First-principles data

We ran PET-OMAD-S (machine-learned potential) on rhombohedral intermetallic Nb5W2 [R-3m, rhombohedral] and found that its formation energy is -0.02 eV/atom.
When orthorhombic SnPb2SSe2 [Imm2, orthorhombic] is calculated with r2SCAN+SOC (remark: doubtful: it includes the strain energy of another functional's geometry), the formation energy is -0.51 eV/atom.
We ran PBEsol on cubic cesium potassium phosphide CsK2P [Fm-3m, cubic] and found that its formation energy is -0.18 eV/atom.
When trigonal ordered Ti0.5Zr0.5S0.5Se1.5 [P3m1, trigonal] is calculated with MACE-MPA-0 (machine-learned potential) (remark: doubtful: it includes the strain energy of another functional's geometry), the formation energy is -1.26 eV/atom.
When orthorhombic PbSbO2I [Cmcm, orthorhombic] is calculated with r²SCAN, the formation energy is -1.27 eV/atom.
When tetragonal intermetallic SrCaGa [P4/nmm, tetragonal] is calculated with r²SCAN, the formation energy is -0.32 eV/atom.
When KSrP [R-3m] is calculated with PBEsol, the formation energy is -0.63 eV/atom.
When trigonal Y3GeS2 [P-3m1, trigonal] is calculated with HSE06, the formation energy is -1.84 eV/atom.